Calculated properties

MoSeTe (P-3m1, #164), on the lattice of ZrSeTe; HISS; calculated band gap: 0.0 eV